First-principles data

Compound	Symmetry	System	Functional	Remark	Result
ordered InP$_{0.375}$As$_{0.125}$Sb$_{0.5}$	Pm, no. 6	neutral In vacancy (V$_{\mathrm{In}}$) (site 3 of 8), 32-atom cell	r2SCAN	-	computed E$_{LUMO}$ − E$_{HOMO}$ 0.000 eV
CoNi$_2$Zn	R$\bar{3}$m, no. 166	-	MACE-MPA-0 (machine-learned potential)	-	lowest ω$_{opt}$(Γ) (< 0 if imaginary) 96.58 1/cm
GeBi$_4$Se$_7$	P$\bar{3}$m1, no. 164	Pb substitutional on Bi (Pb$_{\mathrm{Bi}}$) (site 2 of 2), 1 in 12	HSE06	-	computed widest band gap in the vicinity of the Fermi level 0.472 eV; computed E$_{LUMO}$ − E$_{HOMO}$ 0.000 eV
Cd3SSeTe	Cc, No. 9	-	r2SCAN+D4	-	mean atomic volume 29.2 Å³ per atom
mercury selenide	-	2D form	PBEsol	-	EA 4.04 eV
roterbärite (CuPdBiSe$_3$)	-	(001) facet, 13.3 Å film	PBEsol	-	EA 4.71 eV
ordered Ba$_{0.5}$Sr$_{0.5}$SeO$_4$	R$\bar{3}$, no. 148	-	HSE06	-	lattice parameter a 5.359 Å; cell parameter along the c axis 23.35 Å
hexagonal nickel nitride	-	S substitutional on N (S$_{\mathrm{N}}$), 25% S	HSE06	-	mean density of states in a window of roughly ±0.4 eV centred on E$_F$ 0.310 states/eV per atom
rutile MoO2	P42/mnm	(101) surface, 10.4 Å film	PET-OMat-S (machine-learned potential)	-	E$_{surf}$ 1.39 J m-2
AgSn$_5$	Fmmm, no. 69	Cu substitutional on Ag (Cu$_{\mathrm{Ag}}$), 1 in 4	rev-vdW-DF2	-	mean density of states in a window of roughly ±0.4 eV centred on E$_F$ 0.429 states/eV per atom
Ag$_4$Zn	C2/m, no. 12	-	PBEsol	-	mean density of states in a window of roughly ±0.4 eV centred on E$_F$ 0.259 states/eV per atom
ScPt$_6$Al	P4/mmm, no. 123	neutral B interstitial defect (B$_{\mathrm{i}}$), 32-atom cell, from the pure elements	HSE06	doubtful: it includes the strain energy of another functional's geometry	defect formation enthalpy ΔH$_f$ -0.67 eV
Cr$_3$Pd	Pm$\bar{3}$n, no. 223	-	r2SCAN	-	lattice parameter a 4.611 Å; theoretical density 8.889 g/cm3; average nearest-neighbor distance 2.374 Å; mean bond length at the Pd site for 12-fold coordination 2.578 Å
Sc$_2$SbS	Pmmn, no. 59	-	r2SCAN	-	computed bandgap energy 0.00 eV
Ag$_4$GeSb$_3$Te$_8$	R$\bar{3}$m, no. 166	Se substitutional on Te (Se$_{\mathrm{Te}}$) (next to 3 Ag and 3 Sb), 1 in 16	r2SCAN	-	mean density of states in a window of roughly ±0.4 eV centred on E$_F$ 0.258 states/eV per atom
RaCuB$_2$O$_5$	C2, no. 5	-	GAM	-	largest local spin magnetic moment μ$_{spin}$ 0.549 μ_B
Ca$_3$RhCu	Pmmn, no. 59	-	PBEsol	-	computed bandgap energy 0.00 eV
ordered Hf$_{0.75}$Ti$_{0.25}$S$_{1.25}$Se$_{0.75}$	Cm, no. 8	-	LDA	doubtful: it includes the strain energy of another functional's geometry	ΔE$_f$ -1.45 eV/atom
YNiZn$_{11}$	P$\bar{1}$, no. 2	neutral Ni-on-Zn antisite defect (Ni$_{\mathrm{Zn}}$) (next to 10 Zn), 26-atom cell	r2SCAN	-	mean density of states in a window of roughly ±0.4 eV centred on E$_F$ 0.390 states/eV per atom
Ba3SrAu4	Im-3m	neutral Sr-on-Ba antisite, 32-atom cell	r2SCAN	-	mean radial shift ⟨Δr⟩ of the defect's first neighbours (negative if inward) -0.065 Å; largest displacement magnitude among host-lattice atoms 0.065 Å
cobalt monogermanide(001)	Pnma, no. 62	12.1 Å film	optB86b-vdW	-	mean density of states in a window of roughly ±0.2 eV centred on E$_F$ 0.761 states/eV per atom
MoCr	Cmmm	(010) surface, 8.5 Å film	PBEsol	-	mean density of states in a window of roughly ±0.2 eV centred on E$_F$ 1.074 states/eV per atom
Mg$_{14}$GaSn	P4/mmm, no. 123	-	r2SCAN+rVV10	-	mean density of states in a window of roughly ±0.4 eV centred on E$_F$ 0.378 states/eV per atom
Zr$_5$Si$_3$	Fmmm, no. 69	Ga substitutional on Si (Ga$_{\mathrm{Si}}$) (9-fold site), 1 in 12	r2SCAN	-	lattice parameter a 9.933 Å; b 9.922 Å; cell parameter along the c axis 12.46 Å; average distance from the dopant site to its 9 nearest neighbors 2.772 Å; change in cell volume per atom 0.451 %
tetragonal indium monotelluride	I4/mcm, no. 140	P substitutional on Te (P$_{\mathrm{Te}}$), 1 in 16	TM	doubtful	total magnetization of the cell 0.253 μ_B; largest local spin magnetic moment μ$_{spin}$ 0.027 μ_B
Mg2Ge3O8	C2/m	-	MACE-MPA-0+D3(BJ) (machine-learned potential)	-	compression modulus 142 GPa
Mg$_3$La$_3$PdIn$_2$(10$\bar{1}$0)	P$\bar{6}$2m, no. 189	6.6 Å film	PBEsol	-	work function Φ 2.94 eV
CsCNSe	Pnma, no. 62	-	PBEsol	-	computed bandgap energy 3.73 eV
SrBiBS$_4$	P$\bar{1}$, no. 2	neutral S-on-Bi antisite defect (S$_{\mathrm{Bi}}$), 28-atom cell	HSE06	doubtful	computed widest band gap in the vicinity of the Fermi level 1.142 eV
Y5PtSe4	I4/mmm	(100) surface, 8.0 Å film	r2SCAN+D3(BJ)	doubtful: it includes the strain energy of another functional's geometry	E$_{surf}$ 1.30 J m-2
Ti$_4$SnTe$_8$(001)	F$\bar{4}$3m, no. 216	11.2 Å film	PBEsol	-	work function Φ 4.64 eV
NbVMo$_2$Pt$_8$	Fmmm, no. 69	-	PBEsol	-	mean density of states in a window of roughly ±0.4 eV centred on E$_F$ 0.621 states/eV per atom; mixing enthalpy with respect to Pmmm NbMoPt$_4$ and Pmmm VMoPt$_4$ -0.915 meV/atom